First-principles data

monoclinic Ag2ZnSnS4 (space group Pc)
functional: AK13
one-third of the trace of the high-frequency dielectric tensor: 5.476
n∞ (orientational average): 2.340

monoclinic Ca4TaNbP6 (space group C2)
functional: r2SCAN
crystallographic density Dx: 3.317 g/cm^3
avg. NN distance rNN: 2.544 Å
a-axis lattice constant: 12.15 Å
lattice parameter b: 8.093 Å
cell parameter along the c axis: 6.995 Å
lattice parameter β (conventional cell): 115.5 °

tetragonal Sc2Ge (space group P4/nmm)
functional: PET-MAD-S 1.6 (machine-learned potential)
isotropic shear modulus μ (Hill approximation): 49.37 GPa
Hill-averaged Young's modulus: 121.0 GPa
elastic constant C11: 110.3 GPa
elastic constant C12: 47.57 GPa
elastic constant C13: 46.57 GPa
elastic constant C33: 172.1 GPa

GeV3C3Sn (space group Amm2)
functional: HSE06
computed VBM–CBM gap: 0.00 eV

tetragonal InGa2AlSb4 (space group P-42m), (001) plane strained biaxially by +2%
functional: PBEsol
total energy per atom referenced to zero strain: 4.795 meV/atom
mean in-plane stress (negative in compression): 1.280 GPa

monoclinic GeSn2Se6 (space group C2/m)
functional: HSE06+D3(BJ)
computed VBM–CBM gap: 0.94 eV

orthorhombic Ti2GaGe3 (space group Amm2), (001) plane strained biaxially by +1.6%
functional: r2SCAN
a-axis lattice constant: 3.727 Å
lattice parameter b: 3.718 Å
cell parameter along the c axis: 14.05 Å
crystallographic density Dx: 6.540 g/cm^3
avg. NN distance rNN: 2.638 Å
smallest first-neighbour distance of germanium: 2.603 Å

tetragonal Mo3Rh2Pt (space group P4/mmm)
functional: OFR2
average DOS within approximately ±0.2 eV of the Fermi level: 0.601 states/eV per atom

trigonal SnSi4C5 (space group P3m1)
functional: AK13
harmonic mean of the directional hole effective masses: 0.671 mₑ

tetragonal Nb2Ru (space group P4/mmm)
functional: PBEsol
atomic volume: 16.1 Å3/atom

trigonal Ga4NP2Sb (space group P3m1)
functional: HSE06
atomic volume: 19.9 Å3/atom

tetragonal Ti3RuAl2 (space group P4/mmm)
functional: PBEsol
incompressibility: 133 GPa

cubic LiMgHgAs (space group F-43m)
functional: HSE06
computed VBM–CBM gap: 0.22 eV

rhombohedral Ag2CdSnBr6 (space group R3)
functional: r2SCAN
elastic constant C13: 31.73 GPa
elastic constant C33: 46.72 GPa
elastic constant C44: 8.46 GPa
polycrystalline Poisson's ratio ν (Hill average): 0.404
speed of sound (longitudinal, polycrystalline): 2.968 km/s
transverse wave speed cT in a polycrystalline solid: 1.190 km/s

Pb5Se4Te (space group R-3m), -1% biaxial strain in the (0001) plane
functional: r2SCAN
minimum optical phonon frequency ω_min at the Γ point (imaginary modes negative): 23.28 1/cm

monoclinic InGa3P2Sb2 (space group Pm), uniaxially strained by -3% along [100]
functional: PBEsol
atomic volume: 24.8 Å3/atom

cubic MgMo2S4 (space group Fd-3m)
functional: PBEsol
average DOS within approximately ±0.4 eV of the Fermi level: 0.983 states/eV per atom
isotropic shear modulus μ (Hill approximation): 9.63 GPa
Hill-averaged Young's modulus: 28.07 GPa
elastic constant C11: 117.1 GPa
elastic constant C12: 105.8 GPa
elastic constant C44: 13.71 GPa

cubic Pb3As4 (space group P-43m)
functional: PBEsol
average DOS within approximately ±0.2 eV of the Fermi level: 0.271 states/eV per atom
isotropic shear modulus μ (Hill approximation): 13.36 GPa
Hill-averaged Young's modulus: 34.66 GPa
elastic constant C11: 41.82 GPa
elastic constant C12: 21.81 GPa
elastic constant C44: 16.22 GPa

tetragonal Co2NiIn3 (space group P4/mmm)
functional: BEEF-vdW
net spin moment: 0.23 μB per atom

tetragonal VFe2ScN (space group P4/mmm)
functional: HSE06
remark: doubtful
atomic volume: 12.9 Å3/atom

orthorhombic FeAl (space group Imma), (001) plane strained biaxially by +3%, remaining dimensions unchanged
functional: HSE06
remark: doubtful: it relaxed to a cell whose proportions differ from the given one's by over 8%
minimum optical phonon frequency ω_min at the Γ point (imaginary modes negative): -66.77 1/cm

tetragonal Cu2TlBSe4 (space group I-4)
functional: MS0
computed VBM–CBM gap: 0.21 eV

tetragonal SrHgF4 (space group P4/mmm)
functional: BLYP
minimum optical phonon frequency ω_min at the Γ point (imaginary modes negative): 94.40 1/cm

BaAs3 (space group P21/c)
functional: rev-vdW-DF2
atomic volume: 29.5 Å3/atom